Relaxed structures from a DFT study of a C dangling bond (backed by three Si) near the interface of SiO2 on the polar faces of 4H-SiC (model 4)

They can include metastable forms and reference structures, such as a clean host or a free molecule. Learned potentials proposed many of the starting structures, and made any amorphous part.

A reaction's end (C92H9O62Si118, net moment 1 μB), relaxed in r2SCAN:
281
Lattice="11.0972 0 0 -0.4268 11.089 0 -0.2095 -0.4619 25.8273" pbc="T T T"
C 8.886 4.128 0.643
C 10.22 9.212 0.552
C 1.649 0.394 0.714
C 6.713 1.922 0.685
C 0.764 3.332 0.713
C 7.175 9.965 0.672
C 4.184 10.668 0.744
C 3.77 2.577 0.831
C 5.921 4.72 0.813
C 2.948 5.537 0.779
C -0.041 6.279 0.764
C 8.048 7.035 0.79
C 5.071 7.738 0.826
C 2.183 8.564 0.768
C 9.743 1.126 0.879
Si 8.92 10.448 1.242
Si 6.32 0.155 1.254
Si 8.445 2.386 1.293
Si 10.596 4.57 1.345
Si 1.682 6.79 1.307
Si 9.772 7.52 1.311
Si 0.806 9.75 1.315
Si 3.353 0.843 1.378
Si 0.369 1.615 1.355
Si 2.482 3.821 1.356
Si 7.628 5.309 1.374
Si 4.646 6.01 1.365
Si 6.771 8.241 1.379
Si 5.446 3.06 1.517
Si 3.844 8.974 1.516
C 6.354 0.132 3.196
C 8.47 2.358 3.221
C 10.606 4.56 3.239
C 1.666 6.793 3.222
C 9.768 7.526 3.219
C 0.799 9.728 3.219
C 8.914 10.458 3.187
C 3.36 0.849 3.268
C 0.377 1.604 3.251
C 2.495 3.817 3.257
C 7.628 5.299 3.264
C 4.659 6.021 3.267
C 6.779 8.26 3.265
C 5.48 3.063 3.351
C 3.814 8.989 3.35
Si 9.755 1.107 3.835
Si 7.204 9.988 3.848
Si 1.65 0.364 3.874
Si 6.781 1.836 3.888
Si 3.762 2.577 3.913
Si 0.789 3.331 3.876
Si 8.907 4.068 3.877
Si 5.928 4.802 3.913
Si 2.936 5.546 3.868
Si -0.049 6.294 3.85
Si 8.065 7.029 3.875
Si 5.089 7.746 3.916
Si 2.08 8.501 3.886
Si 10.188 9.239 3.852
Si 4.234 10.729 3.896
C 9.755 1.106 5.741
C -0.054 6.287 5.745
C 10.187 9.245 5.746
C 7.204 9.988 5.749
C 1.65 0.367 5.761
C 6.783 1.84 5.777
C 3.778 2.58 5.787
C 0.79 3.325 5.76
C 8.909 4.06 5.766
C 5.929 4.802 5.787
C 2.933 5.546 5.755
C 8.059 7.023 5.764
C 5.078 7.757 5.79
C 2.075 8.505 5.768
C 4.227 10.726 5.779
Si 8.059 0.612 6.405
Si 5.074 1.354 6.417
Si 2.069 2.097 6.399
Si 10.184 2.826 6.399
Si 7.208 3.566 6.413
Si 4.213 4.311 6.394
Si 1.223 5.051 6.381
Si 9.337 5.787 6.389
Si 6.352 6.527 6.412
Si 3.361 7.269 6.396
Si 0.367 8.012 6.39
Si 8.48 8.753 6.387
Si 5.504 9.49 6.409
Si 2.512 10.231 6.397
Si 10.609 10.97 6.385
C -0.058 -0.113 8.281
C 8.056 0.613 8.306
C 5.075 1.35 8.311
C 2.074 2.106 8.285
C 10.185 2.824 8.305
C 7.209 3.566 8.311
C 4.218 4.305 8.275
C 1.224 5.049 8.267
C 9.331 5.784 8.282
C 6.339 6.526 8.297
C 3.36 7.267 8.284
C 0.366 8.012 8.285
C 8.476 8.751 8.283
C 5.501 9.49 8.31
C 2.512 10.232 8.288
Si 1.656 0.383 8.899
Si 9.755 1.099 8.943
Si 6.781 1.845 8.946
Si 3.788 2.585 8.903
Si 0.793 3.337 8.921
Si 8.918 4.063 8.939
Si 5.918 4.795 8.916
Si 2.935 5.531 8.887
Si -0.056 6.274 8.893
Si 8.045 7.019 8.899
Si 5.062 7.765 8.926
Si 2.083 8.503 8.901
Si 10.181 9.255 8.902
Si 7.21 9.982 8.942
Si 4.216 10.713 8.944
C 1.662 0.395 10.77
C 6.78 1.846 10.844
C 3.791 2.579 10.774
C 0.792 3.344 10.819
C 8.922 4.067 10.845
C 5.91 4.789 10.8
C 2.938 5.517 10.755
C -0.051 6.273 10.767
C 8.038 7.017 10.768
C 5.057 7.767 10.821
C 2.082 8.499 10.779
C 10.186 9.259 10.782
C 7.21 9.983 10.846
C 9.748 1.095 10.852
C 4.213 10.708 10.851
Si 9.761 7.516 11.34
Si 3.366 0.883 11.441
Si 0.367 1.61 11.421
Si 5.47 3.062 11.45
Si 2.523 3.79 11.421
Si 7.612 5.291 11.424
Si 4.625 6.029 11.403
Si 1.667 6.753 11.363
Si 6.776 8.255 11.44
Si 0.811 9.758 11.37
Si 6.353 0.122 11.488
Si 8.485 2.348 11.497
Si 10.627 4.586 11.502
Si 3.762 8.979 11.49
Si 8.915 10.45 11.524
C 1.701 6.699 13.206
C 9.754 7.513 13.158
C 0.851 9.805 13.213
C 0.352 1.615 13.279
C 2.635 3.671 13.324
C 7.572 5.277 13.307
C 4.604 6.032 13.275
C 6.782 8.246 13.332
C 6.35 0.124 13.387
C 3.402 1.033 13.359
C 8.466 2.36 13.42
C 5.316 3.015 13.367
C 10.653 4.609 13.511
C 3.74 8.979 13.469
C 8.921 10.418 13.557
C 3.779 2.579 13.791
Si 8.102 7.016 13.834
Si 1.67 0.424 13.881
Si 5.817 4.776 13.904
Si 2.936 5.464 13.883
Si 0.006 6.481 13.949
Si 5.092 7.709 13.943
Si 1.907 8.429 13.942
Si 9.781 1.112 14.014
Si 6.732 1.862 14.013
Si 0.864 3.288 13.975
Si 8.866 4.113 14.03
Si 10.353 9.108 13.954
Si 4.19 10.761 13.982
Si 7.136 9.94 14.074
H 3.763 2.594 14.885
C 0.386 8.016 15.166
O 8.428 6.974 15.448
O 1.496 0.451 15.53
O 5.647 4.89 15.534
O 2.811 5.434 15.515
O 10.054 1.22 15.648
O 6.916 1.915 15.642
O 0.889 3.026 15.62
O 5.364 7.495 15.559
O 4.242 10.691 15.626
O 8.598 4.342 15.655
O 6.75 9.86 15.7
Si 0.469 1.545 16.189
H 0.388 8.071 16.248
Si 8.445 5.736 16.501
Si 5.598 6.196 16.518
Si 5.435 10.214 16.624
Si 2.883 5.491 17.126
Si 6.71 1.848 17.24
O 7.032 6.01 17.308
O 9.771 5.729 17.412
O 1.429 6.098 17.537
O 4.293 6.257 17.484
O 6.248 0.353 17.593
O 5.499 2.856 17.577
O 0.568 1.464 17.777
O 4.837 9.188 17.751
O 3.172 4.101 17.907
O 8.01 2.049 18.199
Si -0.037 6.2 18.244
O -0.37 7.755 18.582
Si 4.449 3.425 18.658
O 10.49 10.377 19.136
Si 0.23 0.869 19.237
Si 4.572 9.595 19.312
O 3.942 -0.277 19.488
O 3.737 2.274 19.493
O 0.037 5.226 19.557
Si -0.025 8.948 19.618
O 5.376 4.31 19.676
O 1.579 8.998 19.743
O 10.099 1.764 19.82
Si 8.481 1.973 19.765
O 5.974 9.927 19.984
O 1.579 0.922 20.137
Si 3.199 0.958 20.207
O 2.238 6.454 20.231
O 4.017 8.341 20.183
O 7.913 3.381 20.382
Si 2.516 8.009 20.617
O 7.894 0.761 20.682
Si 1.075 5.44 20.762
Si 6.43 3.889 20.85
O 8.278 9.305 20.951
O -0.512 8.487 21.096
Si 7.055 10.338 21.069
O 1.805 4.142 21.408
O 5.801 2.593 21.583
O 8.566 6.763 21.715
O 3.64 1.081 21.773
Si 9.159 8.267 21.803
O 6.54 5.14 21.867
O 0.386 6.165 22.037
O 2.133 8.205 22.197
Si 4.575 2.162 22.52
O 6.523 10.069 22.583
Si 7.484 6.112 22.74
O 3.799 3.518 22.948
Si 2.448 4.366 22.902
Si 1.384 7.015 23.026
H 9.761 0.341 23.071
H 9.147 0.755 23.115
O 2.612 5.948 23.297
O 6.627 7.381 23.366
O 9.195 8.555 23.412
Si 6.236 8.948 23.723
O 5.21 1.546 23.886
O 8.235 5.189 23.885
O 4.63 9.03 23.948
O 7.65 2.571 24.043
O 0.983 1.428 24.113
O 10.127 3.284 24.093
O 1.488 3.914 24.094
O 0.014 10.037 24.072
O 2.978 -0.328 24.152
O 0.334 7.451 24.181
Si 10.386 8.672 24.517
Si 8.655 3.747 24.575
Si 1.475 0.006 24.686
Si 0.469 2.845 24.694
Si 6.273 2.286 24.86
Si 3.466 9.632 24.879
O 7.03 9.464 25.043
O 5.739 3.845 25.221
O 2.45 8.339 25.206
H 2.776 5.085 25.516
H -0.254 5.799 25.497
H 7.801 6.573 25.526
H 3.626 2.125 25.564
H 4.801 7.282 25.561

A reaction's end (C92H9O62Si118, net moment 1 μB), relaxed in r2SCAN:
281
Lattice="11.0972 0 0 -0.4268 11.089 0 -0.2095 -0.4619 25.8273" pbc="T T T"
C 10.22 9.211 0.549
C 8.886 4.127 0.64
C 1.649 0.394 0.711
C 6.714 1.921 0.682
C 0.764 3.331 0.71
C 7.176 9.964 0.669
C 4.185 10.667 0.741
C 3.771 2.576 0.828
C 5.922 4.719 0.81
C 2.949 5.537 0.776
C -0.041 6.279 0.761
C 8.048 7.034 0.787
C 5.072 7.738 0.823
C 2.184 8.564 0.765
C 9.744 1.126 0.876
Si 8.921 10.447 1.239
Si 6.32 0.154 1.251
Si 8.445 2.385 1.29
Si 10.596 4.569 1.342
Si 1.682 6.79 1.304
Si 9.772 7.519 1.308
Si 0.807 9.749 1.312
Si 3.354 0.842 1.375
Si 0.37 1.614 1.352
Si 2.482 3.82 1.353
Si 7.629 5.308 1.371
Si 4.646 6.009 1.362
Si 6.771 8.24 1.377
Si 5.447 3.059 1.514
Si 3.845 8.973 1.513
C 6.355 0.131 3.193
C 0.378 1.604 3.248
C 8.471 2.357 3.218
C 10.607 4.559 3.236
C 1.666 6.793 3.22
C 9.769 7.525 3.216
C 0.799 9.728 3.216
C 8.915 10.457 3.184
C 3.361 0.848 3.265
C 5.48 3.063 3.348
C 2.495 3.817 3.254
C 7.628 5.298 3.261
C 4.66 6.02 3.264
C 6.779 8.259 3.262
C 3.814 8.988 3.347
Si 9.755 1.107 3.832
Si -0.049 6.293 3.847
Si 10.189 9.239 3.849
Si 7.205 9.987 3.845
Si 1.651 0.363 3.871
Si 6.782 1.836 3.885
Si 3.763 2.576 3.91
Si 0.79 3.33 3.873
Si 8.907 4.068 3.875
Si 5.929 4.801 3.91
Si 2.936 5.545 3.865
Si 8.065 7.028 3.872
Si 5.089 7.745 3.913
Si 2.08 8.5 3.883
Si 4.235 10.729 3.893
C 9.755 1.105 5.738
C -0.054 6.286 5.742
C 10.187 9.245 5.743
C 7.204 9.987 5.747
C 1.65 0.366 5.758
C 6.783 1.839 5.774
C 3.779 2.58 5.784
C 0.79 3.325 5.757
C 8.909 4.059 5.763
C 5.93 4.802 5.785
C 2.934 5.545 5.752
C 8.059 7.023 5.761
C 5.079 7.756 5.787
C 2.076 8.504 5.765
C 4.228 10.726 5.776
Si 8.06 0.612 6.402
Si 5.074 1.353 6.413
Si 2.069 2.097 6.397
Si 10.185 2.825 6.396
Si 7.209 3.566 6.41
Si 4.214 4.31 6.392
Si 1.223 5.051 6.378
Si 9.338 5.786 6.386
Si 6.352 6.526 6.41
Si 3.362 7.268 6.393
Si 0.367 8.011 6.387
Si 8.48 8.752 6.384
Si 5.504 9.49 6.406
Si 2.512 10.23 6.394
Si 10.61 10.97 6.382
C -0.058 -0.114 8.278
C 8.056 0.612 8.303
C 5.075 1.349 8.308
C 2.074 2.105 8.282
C 10.185 2.824 8.302
C 7.21 3.566 8.308
C 4.218 4.305 8.272
C 1.224 5.049 8.264
C 9.332 5.784 8.279
C 6.34 6.525 8.294
C 3.361 7.267 8.281
C 0.366 8.012 8.282
C 8.476 8.751 8.28
C 5.502 9.49 8.307
C 2.513 10.232 8.285
Si 1.656 0.383 8.896
Si 9.755 1.099 8.94
Si 6.781 1.844 8.943
Si 3.788 2.584 8.9
Si 0.793 3.336 8.918
Si 8.918 4.062 8.936
Si 5.918 4.795 8.913
Si 2.936 5.531 8.884
Si -0.055 6.274 8.89
Si 8.045 7.018 8.896
Si 5.063 7.765 8.923
Si 2.084 8.502 8.898
Si 10.182 9.255 8.899
Si 7.21 9.982 8.939
Si 4.216 10.713 8.941
C 1.662 0.395 10.767
C 9.749 1.095 10.849
C 6.781 1.846 10.841
C 3.792 2.578 10.771
C 0.792 3.343 10.816
C 8.922 4.067 10.842
C 5.91 4.788 10.797
C 2.938 5.516 10.752
C -0.051 6.273 10.764
C 8.038 7.016 10.765
C 5.058 7.767 10.818
C 2.083 8.498 10.776
C 10.186 9.259 10.779
C 7.21 9.983 10.843
C 4.213 10.707 10.848
Si 9.762 7.515 11.337
Si 3.367 0.883 11.438
Si 0.368 1.609 11.418
Si 5.47 3.062 11.447
Si 2.524 3.79 11.419
Si 7.612 5.29 11.421
Si 4.626 6.029 11.401
Si 1.667 6.752 11.361
Si 6.776 8.254 11.437
Si 0.811 9.758 11.367
Si 6.353 0.122 11.485
Si 8.485 2.347 11.494
Si 10.627 4.585 11.499
Si 3.762 8.978 11.487
Si 8.915 10.449 11.522
C 1.701 6.699 13.203
C 9.755 7.512 13.155
C 0.851 9.805 13.21
C 0.353 1.615 13.276
C 2.636 3.671 13.321
C 7.573 5.277 13.304
C 4.605 6.031 13.272
C 6.782 8.245 13.329
C 6.35 0.123 13.384
C 3.403 1.033 13.356
C 8.466 2.359 13.417
C 5.316 3.014 13.364
C 10.654 4.609 13.508
C 3.741 8.979 13.466
C 8.921 10.418 13.554
C 3.78 2.579 13.789
Si 8.103 7.016 13.831
Si 1.67 0.424 13.878
Si 5.817 4.775 13.901
Si 2.936 5.464 13.88
Si 0.007 6.481 13.946
Si 5.092 7.708 13.94
Si 1.907 8.429 13.939
Si 9.781 1.112 14.011
Si 6.732 1.861 14.01
Si 0.864 3.288 13.972
Si 8.866 4.112 14.027
Si 10.353 9.108 13.951
Si 4.19 10.761 13.979
Si 7.136 9.94 14.071
H 3.764 2.594 14.882
C 0.386 8.016 15.163
O 8.429 6.974 15.445
O 1.497 0.45 15.527
O 5.647 4.89 15.531
O 2.811 5.434 15.512
O 10.054 1.219 15.645
O 6.916 1.915 15.639
O 0.889 3.025 15.617
O 5.364 7.494 15.556
O 4.242 10.691 15.623
O 8.598 4.341 15.652
O 6.751 9.859 15.697
Si 0.47 1.544 16.186
H 0.388 8.071 16.245
Si 8.445 5.736 16.498
Si 5.598 6.196 16.515
Si 5.436 10.214 16.621
Si 2.883 5.491 17.123
Si 6.71 1.847 17.236
O 7.033 6.009 17.305
O 9.771 5.728 17.409
O 1.429 6.098 17.534
O 4.293 6.256 17.482
O 6.249 0.352 17.59
O 5.498 2.855 17.573
O 4.837 9.188 17.748
O 0.568 1.463 17.774
O 3.172 4.101 17.904
O 8.01 2.049 18.196
Si -0.037 6.2 18.241
O -0.37 7.754 18.579
Si 4.449 3.425 18.655
O 10.491 10.376 19.133
Si 0.231 0.868 19.234
Si 4.572 9.595 19.309
O 3.943 -0.278 19.485
O 3.738 2.273 19.489
O 0.037 5.225 19.554
Si -0.024 8.947 19.615
O 5.377 4.309 19.673
O 1.579 8.996 19.739
O 10.099 1.763 19.816
Si 8.481 1.972 19.762
O 5.974 9.927 19.982
O 1.579 0.921 20.134
Si 3.199 0.958 20.204
O 2.239 6.453 20.228
O 4.018 8.339 20.179
O 7.913 3.381 20.379
Si 2.517 8.008 20.614
O 7.894 0.761 20.678
Si 6.431 3.888 20.847
Si 1.076 5.44 20.759
O 8.279 9.305 20.947
O -0.511 8.487 21.093
Si 7.056 10.337 21.066
O 1.805 4.142 21.405
O 5.801 2.593 21.58
O 8.566 6.762 21.711
O 3.64 1.081 21.771
Si 9.16 8.266 21.8
O 6.54 5.139 21.864
O 0.386 6.165 22.033
O 2.134 8.204 22.193
Si 4.575 2.162 22.517
O 6.524 10.069 22.58
Si 7.484 6.111 22.736
O 3.799 3.518 22.945
Si 2.449 4.365 22.899
Si 1.385 7.015 23.023
H 9.766 0.342 23.058
H 9.156 0.764 23.097
O 2.613 5.948 23.294
O 6.627 7.381 23.362
O 9.196 8.554 23.409
Si 6.236 8.948 23.72
O 5.21 1.545 23.883
O 8.235 5.189 23.882
O 4.63 9.03 23.945
O 7.651 2.57 24.04
O 2.978 -0.329 24.149
O 0.983 1.427 24.11
O 10.128 3.284 24.09
O 1.489 3.914 24.091
O 0.015 10.037 24.07
O 0.335 7.451 24.177
Si 10.386 8.671 24.514
Si 8.655 3.746 24.572
Si 1.476 0.006 24.683
Si 0.47 2.845 24.691
Si 6.274 2.286 24.857
Si 3.467 9.632 24.876
O 7.03 9.463 25.04
O 5.74 3.844 25.218
O 2.45 8.338 25.203
H 2.776 5.085 25.513
H -0.253 5.798 25.494
H 7.801 6.572 25.523
H 3.626 2.125 25.561
H 4.802 7.282 25.558

A reaction's end (C92H9O62Si118, net moment 1 μB), relaxed in r2SCAN:
281
Lattice="11.0972 0 0 -0.4268 11.089 0 -0.2095 -0.4619 25.8273" pbc="T T T"
C 10.219 9.214 0.547
C 8.889 4.122 0.637
C 1.65 0.394 0.704
C 9.743 1.124 0.711
C 6.718 1.918 0.68
C 0.766 3.33 0.704
C 7.181 9.965 0.673
C 4.186 10.666 0.735
C 3.774 2.575 0.822
C 5.926 4.717 0.804
C 2.951 5.535 0.771
C -0.038 6.28 0.754
C 8.051 7.033 0.782
C 5.076 7.737 0.818
C 2.187 8.562 0.758
Si 6.321 0.153 1.248
Si 8.925 10.46 1.249
Si 0.356 1.608 1.338
Si 8.456 2.373 1.29
Si 2.484 3.818 1.348
Si 10.598 4.57 1.335
Si 1.685 6.789 1.298
Si 9.775 7.521 1.302
Si 0.809 9.748 1.304
Si 3.354 0.842 1.369
Si 7.633 5.305 1.366
Si 4.65 6.007 1.356
Si 6.776 8.24 1.373
Si 5.45 3.057 1.509
Si 3.847 8.972 1.507
C 6.356 0.13 3.189
C 0.37 1.6 3.227
C 8.477 2.351 3.205
C 2.496 3.814 3.248
C 10.609 4.559 3.229
C 1.669 6.792 3.213
C 9.771 7.526 3.211
C 0.801 9.727 3.208
C 8.918 10.463 3.175
C 3.361 0.848 3.259
C 5.483 3.061 3.343
C 7.631 5.296 3.256
C 4.662 6.019 3.258
C 6.782 8.258 3.258
C 3.816 8.987 3.341
Si 9.756 1.106 3.833
Si -0.047 6.293 3.841
Si 10.19 9.241 3.843
Si 7.209 9.987 3.84
Si 1.648 0.364 3.86
Si 6.786 1.834 3.879
Si 3.765 2.575 3.904
Si 0.789 3.326 3.862
Si 8.91 4.063 3.867
Si 5.932 4.8 3.904
Si 2.938 5.544 3.858
Si 8.068 7.026 3.866
Si 5.092 7.744 3.908
Si 2.082 8.5 3.877
Si 4.236 10.728 3.888
C 1.651 0.367 5.749
C 9.758 1.105 5.735
C 0.792 3.322 5.748
C 2.936 5.545 5.746
C -0.052 6.285 5.736
C 10.189 9.244 5.737
C 7.207 9.986 5.741
C 6.786 1.839 5.768
C 3.781 2.579 5.778
C 8.912 4.058 5.756
C 5.932 4.801 5.779
C 8.062 7.022 5.755
C 5.081 7.756 5.781
C 2.078 8.504 5.759
C 4.229 10.726 5.77
Si 8.062 0.611 6.398
Si 5.077 1.353 6.407
Si 2.072 2.096 6.389
Si 10.187 2.825 6.39
Si 7.211 3.565 6.404
Si 4.216 4.31 6.386
Si 1.226 5.049 6.37
Si 9.34 5.785 6.38
Si 6.355 6.525 6.404
Si 3.364 7.268 6.387
Si 0.369 8.011 6.38
Si 8.483 8.752 6.378
Si 5.506 9.489 6.4
Si 2.514 10.231 6.386
Si 10.613 10.968 6.377
C -0.055 -0.114 8.273
C 8.059 0.612 8.298
C 5.078 1.349 8.302
C 2.077 2.105 8.276
C 10.188 2.824 8.296
C 7.213 3.566 8.302
C 4.221 4.305 8.266
C 1.227 5.048 8.257
C 9.334 5.783 8.273
C 6.342 6.525 8.289
C 3.363 7.267 8.275
C 0.369 8.012 8.276
C 8.479 8.751 8.274
C 5.504 9.49 8.301
C 2.515 10.232 8.278
Si 1.659 0.383 8.89
Si 9.758 1.099 8.935
Si 6.784 1.844 8.938
Si 3.791 2.584 8.894
Si 0.797 3.336 8.912
Si 8.921 4.062 8.931
Si 5.921 4.795 8.908
Si 2.938 5.531 8.878
Si -0.052 6.273 8.883
Si 8.048 7.018 8.89
Si 5.065 7.765 8.917
Si 2.086 8.503 8.892
Si 10.184 9.254 8.893
Si 7.213 9.982 8.934
Si 4.219 10.713 8.935
C 2.942 5.517 10.746
C 1.666 0.395 10.761
C 9.752 1.095 10.844
C 6.784 1.846 10.836
C 3.795 2.579 10.765
C 0.796 3.343 10.81
C 8.926 4.067 10.837
C 5.914 4.788 10.791
C -0.048 6.273 10.758
C 8.041 7.016 10.76
C 5.061 7.767 10.812
C 2.086 8.499 10.77
C 10.189 9.259 10.773
C 7.213 9.983 10.838
C 4.217 10.708 10.843
Si 9.765 7.516 11.331
Si 3.37 0.883 11.432
Si 0.371 1.61 11.412
Si 5.474 3.062 11.442
Si 2.527 3.79 11.413
Si 7.615 5.291 11.415
Si 4.629 6.029 11.395
Si 1.67 6.752 11.354
Si 6.78 8.255 11.431
Si 0.815 9.758 11.361
Si 6.356 0.122 11.48
Si 8.489 2.348 11.489
Si 10.631 4.586 11.493
Si 3.765 8.979 11.481
Si 8.918 10.45 11.516
C 9.758 7.513 13.149
C 1.705 6.7 13.197
C 0.855 9.806 13.204
C 0.357 1.615 13.271
C 2.639 3.672 13.316
C 7.576 5.278 13.299
C 4.609 6.032 13.266
C 6.786 8.247 13.324
C 6.354 0.124 13.38
C 3.407 1.033 13.352
C 8.47 2.361 13.413
C 5.32 3.015 13.36
C 10.658 4.61 13.502
C 3.744 8.979 13.46
C 8.925 10.419 13.549
C 3.783 2.58 13.784
Si 8.107 7.017 13.825
Si 1.674 0.424 13.872
Si 5.821 4.777 13.896
Si 2.94 5.465 13.875
Si 0.01 6.481 13.94
Si 5.095 7.71 13.934
Si 1.911 8.43 13.933
Si 10.357 9.108 13.945
Si 9.785 1.113 14.006
Si 6.737 1.863 14.007
Si 0.868 3.289 13.966
Si 8.87 4.114 14.023
Si 4.194 10.761 13.975
Si 7.141 9.941 14.066
H 3.767 2.595 14.877
C 0.39 8.017 15.157
O 8.432 6.977 15.439
O 1.501 0.451 15.521
O 5.652 4.893 15.526
O 2.815 5.436 15.507
O 10.059 1.22 15.64
O 6.922 1.92 15.637
O 0.893 3.026 15.611
O 8.605 4.346 15.648
O 5.368 7.498 15.55
O 4.247 10.686 15.619
O 6.758 9.861 15.693
Si 0.474 1.546 16.18
H 0.392 8.073 16.239
Si 8.451 5.741 16.493
Si 5.603 6.199 16.51
Si 5.443 10.215 16.617
Si 2.888 5.495 17.117
Si 6.715 1.851 17.235
O 7.037 6.013 17.299
O 9.776 5.737 17.405
O 1.435 6.104 17.529
O 4.298 6.261 17.476
O 6.251 0.356 17.583
O 5.504 2.86 17.572
O 0.574 1.466 17.768
O 4.852 9.191 17.751
O 3.177 4.106 17.9
O 8.011 2.046 18.202
Si -0.031 6.209 18.236
O -0.362 7.765 18.573
Si 4.455 3.432 18.652
O 10.492 10.386 19.134
Si 0.236 0.878 19.23
Si 4.576 9.61 19.308
O 3.938 -0.268 19.468
O 3.743 2.284 19.491
O 0.044 5.238 19.551
Si -0.021 8.956 19.612
O 5.383 4.317 19.67
O 1.582 9.008 19.741
O 10.11 1.78 19.811
Si 8.491 1.979 19.766
O 5.965 9.967 19.993
O 1.582 0.933 20.131
Si 3.202 0.966 20.199
O 2.246 6.467 20.224
O 4.024 8.357 20.181
O 7.917 3.386 20.38
Si 2.523 8.021 20.613
O 7.928 0.766 20.698
Si 6.434 3.894 20.846
Si 1.084 5.452 20.755
O 8.269 9.291 20.935
O -0.512 8.493 21.088
Si 7.064 10.345 21.072
O 1.814 4.154 21.399
O 5.803 2.599 21.579
O 8.575 6.759 21.713
O 3.646 1.081 21.765
Si 9.16 8.267 21.795
O 6.541 5.145 21.864
O 0.394 6.175 22.031
O 2.14 8.215 22.193
Si 4.577 2.163 22.515
O 6.545 10.076 22.589
Si 7.49 6.111 22.737
O 3.796 3.516 22.947
Si 2.452 4.374 22.895
H 9.465 0.526 23.048
Si 1.391 7.025 23.022
O 2.619 5.956 23.291
O 6.638 7.382 23.366
O 9.193 8.563 23.402
Si 6.249 8.95 23.724
O 5.213 1.544 23.879
O 8.241 5.18 23.878
O 4.642 9.034 23.943
O 7.659 2.556 24.039
O 2.978 -0.337 24.139
O 0.997 1.434 24.103
O 10.128 3.263 24.085
O 1.481 3.93 24.081
O -0.004 10.056 24.068
O 0.336 7.466 24.171
Si 10.382 8.681 24.51
Si 8.658 3.738 24.57
Si 1.48 0.008 24.675
Si 0.478 2.85 24.686
Si 6.278 2.28 24.855
Si 3.472 9.63 24.871
O 7.043 9.471 25.043
O 5.748 3.84 25.212
O 2.457 8.334 25.195
H 9.539 0.672 25.437
H 2.779 5.083 25.508
H -0.252 5.8 25.487
H 7.803 6.57 25.518
H 3.63 2.125 25.556
H 4.806 7.281 25.553
